Compound & Symmetry & Case & expt. & Functional & Remark & Result \\
\hline
tetragonal VCsF$_4$ & P4/mmm, tetragonal & - & - & HSE06 hybrid DFT & - & net moment 0.00 μB/atom \\
KReO4 & Cmcm & - & - & r2SCAN meta-GGA & - & net moment 0.00 μB/atom \\
orthorhombic Sc$_2$BaSe$_4$ & Cmcm, orthorhombic & - & - & r2SCAN+rVV10 & - & volume 25.6 Å³/atom \\
tetragonal NiLaO$_2$ & P4/mmm, tetragonal & - & - & r2SCAN meta-GGA & - & largest atomic moment 0.97 μB; magnetisation 0.00 T; size of the spin polarisation at Fermi level 0.0 %; lead of parallel spins over the best other order -76 meV per magnetic atom \\
TaMnBe & Cmcm & - & - & r2SCAN meta-GGA & - & density 10.66 g/cm³; energy above competing phases 45 meV/atom; cohesive energy 5.14 eV/atom; states at Fermi level 0.58 per eV per atom \\
cubic WCr$_2$N$_4$ & Fd$\bar{3}$m, cubic & - & - & r2SCAN meta-GGA & - & calculated band gap 0.70 eV \\
Zr3Bi & P63/mmc & - & - & r2SCAN meta-GGA & - & energy of formation -0.23 eV/atom \\
orthorhombic Y$_3$O$_3$BrCl$_2$ & Pmmn, orthorhombic & - & - & r2SCAN meta-GGA & - & shear modulus 26 GPa; Young's modulus 61 GPa \\
LuBiSe3 & Cmc21 & - & - & r2SCAN+rVV10 & - & energy of formation -1.22 eV/atom \\
rhombohedral Pb$_2$Fr$_5$F$_9$ & R32, rhombohedral & - & - & r2SCAN meta-GGA & - & energy of formation -2.69 eV/atom \\
monoclinic Ti$_2$Cs$_2$Sb$_2$O & C2/m, monoclinic & - & - & r2SCAN meta-GGA & the magnetic order is undecided & largest atomic moment 0.59 μB; magnetisation 0.10 T; size of the spin polarisation at Fermi level 100 %; lead of parallel spins over the best other order 1 meV per magnetic atom \\
Na4UO5 & I4/m & - & - & r2SCAN+rVV10 & - & net moment 0.00 μB/atom \\
tetragonal niobium tetratelluride & P4/mcc, tetragonal & - & - & r2SCAN meta-GGA & - & net moment 0.00 μB/atom \\
rhombohedral niobium nitride & R$\bar{3}$m, rhombohedral & - & NbN (ε, hexagonal, P63/mmc): formation enthalpy = -234 kJ/mol & GGA-PBE & - & energy of formation -1.02 eV/atom \\
tetragonal GaCuMn$_2$ & P4/nmm, tetragonal & compare: mixture & - & GGA-PBEsol & - & volume in PBEsol 12.03 Å³ per atom; formation energy in PBEsol -0.025 eV per atom; largest moment on an atom in PBEsol 2.74 μB \\
RuVO4 & I41md & - & - & r2SCAN+U & - & largest atomic moment 0.97 μB; magnetisation 0.20 T; size of the spin polarisation at Fermi level 46 %; lead of parallel spins over the best other order -43.6 meV per magnetic atom \\
tetragonal SnCaLi$_2$S$_4$ & I$\bar{4}$2m, tetragonal & - & - & HSE06 hybrid DFT & - & calculated least direct gap 3.65 eV \\
cubic InNi$_4$Tm & F$\bar{4}$3m, cubic & pair: In Tm & - & PET-OMat, in a cluster expansion on structures that the potential relaxed and DFT didn't & - & disordering temperature by a learned potential's cluster expansion 3140 K; temperature of full disorder by a learned potential's cluster expansion 3399 K; share of antisites at 1000 K by a learned potential's cluster expansion 0.0 %; ordering energy by a learned potential's cluster expansion 63 meV per atom \\
hexagonal CoMoP & P$\bar{6}$2m, hexagonal & - & - & r2SCAN meta-GGA & - & largest atomic moment 0.23 μB; magnetisation 0.06 T; size of the spin polarisation at Fermi level 21 %; lead of parallel spins over the best other order 1.7 meV per magnetic atom \\
rhombohedral MgPO$_3$F & R$\bar{3}$, rhombohedral & - & - & HSE06 hybrid DFT & - & calculated band gap 8.10 eV \\
orthorhombic Rh$_2$Er$_4$Ca$_3$Po$_2$ & Imm2, orthorhombic & - & - & r2SCAN meta-GGA & 4f moments left out & net moment 0.12 μB/atom \\
hexagonal CuIr$_2$Os$_7$ & P$\bar{6}$m2, hexagonal & - & - & GGA-PBE & - & bulk modulus 343 GPa \\
tetragonal EuLi$_2$SiS$_4$ & I$\bar{4}$2m, tetragonal & - & - & r2SCAN meta-GGA & the magnetic order is undecided & net moment 0.88 μB/atom \\
cubic rhenium trioxide & - & - & shear modulus = 110.4 GPa (cubic, 300 K, Hill average from single-crystal elastic constants, ultrasonic pulse) & r2SCAN meta-GGA & - & shear modulus 138.4 GPa; Young's modulus 354 GPa \\
orthorhombic Bi$_2$OSe$_2$ & Pnma, orthorhombic & - & - & r2SCAN meta-GGA & - & density 7.99 g/cm³; energy above competing phases 27 meV/atom; cohesive energy 3.20 eV/atom \\
orthorhombic titanium dioxide & Pnma, orthorhombic & - & TiO2 (phase not stated): density = 4.2 g/cm³ (300 K), cohesive energy = 1913 kJ/mol (standard enthalpy of atomisation at 298 K) & GGA-PBE & - & density 2.60 g/cm³; energy above competing phases 12 meV/atom; cohesive energy 6.89 eV/atom \\
monoclinic Sn$_2$MnLi$_3$O$_7$ & C2/c, monoclinic & - & - & r2SCAN+U & - & density 5.06 g/cm³; energy above competing phases 68 meV/atom \\
rhombohedral Ir$_6$Ce$_2$Ge & R$\bar{3}$m, rhombohedral & - & - & GGA-PBE & - & energy of formation -0.56 eV/atom \\
tetragonal AuK$_3$O$_2$ & P4$_2$/mnm, tetragonal & - & - & GGA-PBE & - & volume 23.5 Å³/atom \\
BeP2O4F4 & I-42d & - & - & r2SCAN+rVV10 & - & volume 25.1 Å³/atom \\
Mg2CoMnO4 & Cmmm & - & - & r2SCAN+U & - & density 4.78 g/cm³; energy above competing phases 22 meV/atom \\
cubic AlAu & P2$_1$3, cubic & - & - & GGA-PBE & - & volume 17.1 Å³/atom \\